Computed values

Substitutional indium on the germanium site (In<sub>Ge</sub>) in GeH<sub>2</sub>K<sub>3</sub>NO<sub>3</sub> (P-1, #2) (1 in 4) was studied in SevenNet-l3i5 (machine-learned potential), where its energy of substitution equals 3.09 eV.